Simulation summary

Formula, Symmetry, System, Method, Remark, Result
Cr4Ru, "I4/m, No. 87", "under biaxial strain of +2% in the (001) plane, other dimensions fixed", GGA-PBEsol, -, D(E) averaged from about 0.2 eV below to about 0.2 eV above EF 1.191 states/eV per atom; energy relative to the unstrained structure 18.79 meV atom⁻¹; mean in-plane stress σ∥ (positive = tensile) 12.27 GPa
ordered WSi0.75Ge1.25, "Imm2, No. 44", under 15 GPa pressure, PET-OMAD-S (machine-learned potential), without LO-TO splitting, maximum zone-center phonon frequency (no LO-TO splitting) 390 cm⁻¹
TiNbZn2, "P4/mmm, No. 123", +1% axial strain in the [100] direction, HSE, without LO-TO splitting, maximum zone-center phonon frequency (no LO-TO splitting) 288 cm⁻¹
Cs2Li2PtO4, "C2/m, No. 12", -, r²SCAN, -, reciprocal of the direction-averaged inverse hole effective mass 2.647 m_e
BeZn2Te3, "P3m1, No. 156", under 0.5 GPa pressure, TM, doubtful: the cell isn't fully relaxed, cell volume per atom 26 Å³/atom
fct CoPt, -, -1.2% axial strain in the [110] direction, r²SCAN, -, average transverse strain 0.548 %
Sc2SSe2, "Immm, No. 71", under 3 GPa pressure, SCAN, -, cell volume per atom 22 Å³/atom
In2AlP2As, "I-4m2, No. 119", ε_biax = -0.8% in the (001) plane, PET-OMAD-S+D3(BJ) (machine-learned potential), -, energy relative to the unstrained structure 0.843 meV atom⁻¹; mean in-plane stress σ∥ (positive = tensile) -0.724 GPa